{"compound": "Co₂GaAl", "space_group": "Fm3̄m", "method": "DFT (r2SCAN)", "strongest Raman line [cm-1]": 242}
{"compound": "Y₂MoSiO₈", "space_group": "I4̄", "method": "DFT (r2SCAN)", "strongest Raman line [cm-1]": 896, "strongest Raman line percent of area": 58, "strongest Raman line efficiency [×10⁻⁹ per cm per sr]": 960, "total Raman efficiency [×10⁻⁹ per cm per sr]": 1700, "mean electronic permittivity": 4.30}
{"compound": "YCo(CN)₆", "space_group": "P6₃/mmc", "method": "DFT (r2SCAN)", "strongest Raman line [cm-1]": 2265, "strongest Raman line percent of area": 27, "strongest Raman line efficiency [×10⁻⁹ per cm per sr]": 170, "total Raman efficiency [×10⁻⁹ per cm per sr]": 630, "mean electronic permittivity": 2.36}
{"compound": "Cu₂ZnSiS₄", "space_group": "Pc", "method": "DFT (r2SCAN)", "strongest Raman line [cm-1]": 385, "strongest Raman line percent of area": 26, "strongest Raman line efficiency [×10⁻⁹ per cm per sr]": 1000, "total Raman efficiency [×10⁻⁹ per cm per sr]": 3900, "mean electronic permittivity": 6.74}